Simulation summary

## N replacing O near the interface of an amorphous Al2O3 layer on amorphous InGa3Zn2O8, interface 1, depth 1.1 Å into a-InGa3Zn2O8, CN(Ga) = 2, CN(In) = 1
HSE06 results
remark: one site in one model
net spin moment (charge state +5): 0.00 μB
length of the N atom's shortest bond, to O (charge state +5): 1.231 Å
intrinsic atomic orbital (IAO) charge of the N atom (charge state +5): 0.40 e

## 3C-SiC (F-43m), silicon-site rhodium (RhSi), 3C polytype, charge 0, spin 1/2, about C3v symmetry, nucleus: C with 3 Si at 1.87 to 1.89 Å and 1 Rh at 1.99 Å, 1.99 Å from the atom with the most spin, mean of 3 alike
HSE06 results
isotropic ¹³C hyperfine coupling a: -2.47 MHz
axial ¹³C hyperfine coupling b (A∥ = a + 2b): 3.79 MHz
net spin on the atom (in its Voronoi cell): 0.037 electrons
net p spin on the atom (in its PAW sphere): 0.011 electrons

## reaction Ni(tmeda)Cl2* + O* → Ni(CH3N(CH3)CH2CHN(CH3)CH3)Cl2* + OH* on Ni(111), tmeda: tetramethylethylenediamine
RPBE//rev-vdW-DF2 results
remark: this method puts whole depositions too far uphill
reaction energy (each species adsorbed separately): 0.16 eV

## amorphous Ga-Zn oxide (Ga:Zn = 5:1), Ga atom (bonded to 4 O; to 5 O without the defect; 2.27 Å from the defect) at an O vacancy holding one H (charge +1; as H on metal; the missing O was bonded to 3 Ga; nearest metals Ga at 1.9 Å, Ga at 2.0 Å, Ga at 2.3 Å, Ga at 3.4 Å and Ga at 3.4 Å)
r2SCAN results
remark: not checked against measurements; a learned potential made the glass; without the cell's charged background, about 0.2 eV higher per unit of positive charge; with the core hole its sign may differ
initial-state Ga 1s binding-energy shift (relative to its element's mean in the defect-free film): 0.34 eV
initial-state Ga 1s binding-energy shift (relative to the same atom without the defect): 0.38 eV

## AlN, yttrium–hydrogen complex (Y_Al–H_i), charge 0, spin 1/2, about Cs symmetry, nucleus: H with 2 Al at 2.00 Å, 4 N at 2.04 to 2.28 Å and 1 Y at 2.15 Å, part of the defect and with the most spin
r²SCAN on HSE06 geometries results
remark: this charge is never the stable one
isotropic ¹H hyperfine coupling a: 1082 MHz
axial ¹H hyperfine coupling b (A∥ = a + 2b): 2.23 MHz
net spin on the atom (in its Voronoi cell): 0.509 electrons

## gaseous GaH2(OiPr), name: dihydrido(isopropoxo)gallium
G0W0@ωB97X-D3(BJ)//ωB97X-D3(BJ) results
remark: not checked against measurements
binding energy of occupied level 8 (counted from the highest, with levels of like energy grouped): 14.6 eV
binding energy of occupied level 9 (counted from the highest, with levels of like energy grouped): 14.7 eV
binding energy of occupied level 10 (counted from the highest, with levels of like energy grouped): 15.4 eV
binding energy of occupied level 11 (counted from the highest, with levels of like energy grouped): 16.9 eV
binding energy of occupied level 12 (counted from the highest, with levels of like energy grouped): 19.1 eV
binding energy of occupied level 13 (counted from the highest, with levels of like energy grouped): 22.4 eV

## W vacancy near the interface of hexagonal BN on monolayer WSe2, in monolayer WSe2, 3.2 Å from interface 2, coordinated by 6 Se
HISS results
remark: one site in one model; includes a wider rearrangement of the stack; the carrier is trapped on other atoms nearby; not converged with the cell's size; the same calculation in HSE06 missed its lab check
effective correlation energy U (charge 0): 0.53 eV
effective correlation energy U (charge -1): 0.64 eV
effective correlation energy U (charge -2): 0.77 eV

## ZrSiO4 (I41/amd), aluminum–phosphorus complex (AlSi–PSi), charge +1, spin 1/2, about Cs symmetry, nucleus: Zr with 8 O at 2.07 to 2.30 Å, 2.23 Å from the atom with the most spin
HSE06 results
remark: the isotropic part is numerically unsure by about 3 MHz; the isotropic part lacks core polarization
principal ⁹¹Zr hyperfine value (smallest in size): 7.70 MHz
principal ⁹¹Zr hyperfine value (middle in size): 7.82 MHz
principal ⁹¹Zr hyperfine value (largest in size): 9.56 MHz

## InP, indium-site platinum (PtIn), most favourable atomic arrangement for each defect charge
HSE06 results
remark: the spin is unsure
lowest principal value of the elastic dipole (positive if it expands the crystal) (charge +1, Fermi level at the valence band top): -8.7 eV
middle principal value of the elastic dipole (positive if it expands the crystal) (charge +1, Fermi level at the valence band top): -3.9 eV
highest principal value of the elastic dipole (positive if it expands the crystal) (charge +1, Fermi level at the valence band top): -3.9 eV

## Ru(0001) with adsorbed Ru(CO)5
r²SCAN+rVV10//rev-vdW-DF2 results
remark: the same calculation in rev-vdW-DF2 missed its lab check on binding energies; a ligand is bound by another atom than usual; some starts fell apart, so it may be short-lived
harmonic free energy of adsorption at 10 Pa (200 °C): -3.82 eV
harmonic free energy of adsorption at 10 Pa (300 °C): -3.50 eV
harmonic free energy of adsorption at 10 Pa (400 °C): -3.19 eV

## SiO2/GaN system (polar GaN orientations), Ga atom (bonded to 3 N at 1.97 to 2.00 Å and 1 Ga at 2.66 Å; 1.8 Å from the defect's centre; 3.6 Å into the GaN from the interface at the Ga face (0001) of GaN) at an N vacancy (charge -1; 3.9 Å into the GaN from the interface at the Ga face (0001) of GaN) in a stack
HSE06 ΔSCF results
remark: atoms' shifts narrowly missed their lab check; one small model of the interface
core-level Ga 2p binding-energy shift (relative to the mean line inside the GaN without the defect): -0.86 eV

## ordered Hf0.5Zr0.5O2 (Pc), nitrogen–silicon complex (NO–SiHf), polar orthorhombic phase, Hf and Zr in alternate (001) planes, charge -1, at a 4-fold site of O, C1 symmetry, local vibrational mode: the highest of 3, mainly a stretch of Si-N
RPBE at r²SCAN's lattice results
remark: its lab check passed, but had no case like this
harmonic wavenumber: 992 cm-1

## amorphous InGaZnO4 surface model (OH coverage = 6.9 nm⁻²), band of the O-H stretch of hydrogen-bonded OH bonded to Hf and In (one mode per cell) at the reacting site before the step O-H* + O-HfCl3* → (O)2HfCl2* + HCl (earlier: HfCl4 binds at O-H and loses Cl as HCl), in-plane cell area of 1.2 nm²
PBEsol results
remark: such values missed their lab check in r2SCAN+rVV10; one small patch, and a learned potential made the glass
harmonic wavenumber: 2556 cm-1

## the reaction SiH2Cl2* → SiH2Cl* + Cl* on Si-terminated NbSi2(10-12) precovered with 7.8 CH3 per nm², 1.53 nm² cell
harmonic transition-state theory on rev-vdW-DF2 results
remark: this method missed its lab check on clean surfaces' barriers; the surface itself rearranges; it may split as it lands; the layer rearranges into a higher form than its reference, and a lower one may exist; may include a further rebuilding of the surface
log10 of the forward rate constant in s⁻¹ (200 °C): 1.4
log10 of the forward rate constant in s⁻¹ (300 °C): 3.0
log10 of the forward rate constant in s⁻¹ (400 °C): 4.1

## In2O3 (amorphous), H atom (of a hydroxyl; nearest O at 0.974 and 2.00 Å; its O has In at 2.15 Å (which has 5 O), In at 2.17 Å (5 O)) at interstitial H (charge -1; as a hydroxyl; nearest metals In at 2.6 Å, In at 2.7 Å, In at 2.9 Å, In at 3.2 Å and In at 3.2 Å)
LAK on r²SCAN geometries results
remark: such values missed their lab check, which had only other elements; a learned potential made the glass; metals trap two of the electrons, and in HSE06 such forms are almost never as stable as charge +1; includes a lasting rearrangement of the glass
quadrupole coupling C_Q of ²H: 0.272 MHz
field-gradient asymmetry η: 0.07

## Al2O3 on Al0.25Ga0.75N(0001), N atom (bonded to 1 Al at 1.90 Å and 3 Ga at 1.96 to 1.97 Å; 3.5 Å from the defect's centre; 3.5 Å into the Al0.25Ga0.75N from the interface at the N face (000-1) of Al0.25Ga0.75N) at an N dangling bond (backed by three Ga) with S in place of the N (charge 0; 0.5 Å into the Al0.25Ga0.75N from the interface at the N face (000-1) of Al0.25Ga0.75N) in a stack
r²SCAN ΔSCF on HSE06 geometries results
remark: atoms' shifts narrowly missed their lab check; one small model of the interface; the glass has partly ordered
core-level N 1s binding-energy shift (relative to the same atom without the defect): 0.09 eV

## reaction of Si(CH3)(NH2)3 with NH3 to form Si(NH2)4 and CH4 in the gas phase
PW6B95-D3(BJ)//ωB97X-D3(BJ) results
remark: the same calculation in ωB97M-V missed its lab check on activation energies
activation enthalpy at 298 K (from separated reactants, singlet path): 174.3 kJ/mol

## gas-phase dissociation Sc(NH2)(OiPr)2 → Sc(NH2)(OiPr) + OiPr
ωB97M-V//ωB97X-D3(BJ) results
remark: not checked against measurements
bond dissociation energy at 0 K: 5.07 eV

## non-crystalline In–Ga–Zn oxide with [In]:[Ga]:[Zn] = 1:4:1, Ga atom (bonded to 4 O at 1.82 to 1.88 Å) (the higher in coupling of 2 such), pristine structure from quench run 5
LAK on r²SCAN geometries results
remark: such values missed their lab check; a learned potential made the glass
quadrupole coupling C_Q of ⁷¹Ga: 10.8 MHz

## HF-induced cleavage of the Si-C bond of SiF3-CH2NH2 in water (cluster model of an as-deposited or plasma-treated low-k film), 3 additional explicit water molecules, 1 M etchant, associative mechanism
ωB97M-V/C-PCM//B3LYP-D4 results
remark: this method missed its lab check
Gibbs energy of the reactant complex relative to the separated reactants (25 °C): 7.6 kJ/mol
Gibbs energy of the first transition state relative to the separated reactants (Si-O forms and H transfer, 25 °C): 23.0 kJ/mol
Gibbs energy of the first intermediate relative to the separated reactants (adduct, 25 °C): -46.1 kJ/mol
Gibbs energy of the second transition state relative to the separated reactants (Si-F forms and 3 H transfers, 25 °C): -4.2 kJ/mol
Gibbs energy of the second intermediate relative to the separated reactants (adduct, 25 °C): -52.8 kJ/mol
Gibbs energy of the third transition state relative to the separated reactants (Si-C breaks and H transfer, 25 °C): 51.9 kJ/mol

## β-ZrF4 (-111) surface, ligand transfer F* + Ga(CH3)3 → CH3* + GaF(CH3)2, which hands CH3 to a top Zr atom (originally bonded to 6 F), surface area of 1.80 nm² per cell
transition-state theory on HSE06-D3(BJ)//r²SCAN+rVV10 results
remark: r2SCAN+rVV10 missed its lab check on barriers; a higher saddle may lie on the way; a lower path may exist; the products lie above the transition state
log10 of the rate of crossing the barrier in s⁻¹ (from the gas at 1 Torr, per free site, 150 °C): -0.9
log10 of the rate of crossing the barrier in s⁻¹ (from the gas at 1 Torr, per free site, 250 °C): -0.9
log10 of the rate of crossing the barrier in s⁻¹ (from the gas at 1 Torr, per free site, 350 °C): -0.9
log10 of the rate constant of crossing the barrier in s⁻¹ (from the adsorbed state, 150 °C): 4.1
log10 of the rate constant of crossing the barrier in s⁻¹ (from the adsorbed state, 250 °C): 5.4
log10 of the rate constant of crossing the barrier in s⁻¹ (from the adsorbed state, 350 °C): 6.3

## aqueous OH⁻ etching of the Si–Si bond in SiF3-SiH2PH2, a cluster model of P-doped Si, 3 additional explicit water molecules, 1 M etchant, associative mechanism
ωB97M-V/SMD//B3LYP-D4 results
remark: this method missed its lab check; no saddle was found, so a constrained structure stands in for it
Gibbs energy of the first transition state relative to the separated reactants (Si-O forms and H transfer, 25 °C): 39.3 kJ/mol

## the Σ5 (310)[001] symmetric tilt grain boundary in fcc Ir, pulled along its normal at 0 K with the lateral lattice held, 44-site bicrystal 3.9 Å across at its narrowest with boundaries 14 Å apart, 450 eV cutoff
RPBE results
remark: not checked against measurements; usually a few % past an instability
ideal tensile strength (the highest normal stress): 27.3 GPa

## monoclinic ZrO2, zirconium-site technetium (TcZr), charge +1, spin 1, about C1 symmetry, nucleus: Zr with 7 O at 2.04 to 2.28 Å, 3.43 Å from the atom with the most spin
DD-PBE0 on HSE06 geometries results
remark: not checked against measurements
quadrupole coupling eQVzz/h of ⁹¹Zr: -23.8 MHz